YCu3Si2 (#65) / DFT-LDA (remark: doubtful: it includes the strain energy of another functional's geometry) / ΔH_f: -0.4 eV atom⁻¹
Hf2IrCu (#225), keeping the Hf2FeCu lattice / r2SCAN meta-GGA (remark: without LO-TO splitting) / maximum zone-center phonon frequency (no LO-TO splitting): 160 1/cm
Mg2PtAg (#225) / r2SCAN meta-GGA / electron-phonon coupling parameter: 0.250 / electronic mean free path ℓ at room temperature: 22.33 nm
lanthanum hafnate (#12) / MACE-MPA-0 (machine-learned potential) / Debye temperature from elastic constants: 260.5 K
K2CdBrCl3 (#8) / r2SCAN meta-GGA / ΔH_f: -1.8 eV atom⁻¹
In2Al2NAs3 (#38) / rSCAN (remark: doubtful: it includes the strain energy of another functional's geometry) / ΔH_f: -0.4 eV atom⁻¹
La3CuSnSe7 (#173), -1.2% (0001) biaxial strain / MACE-MPA-0 (machine-learned potential) / average volume per atom: 27 Å³ per atom
BaLaAu2As2 (P-3m1), on the lattice of BaLaNi2As2 / HSE06 hybrid DFT / calculated band-gap energy: 0.0 eV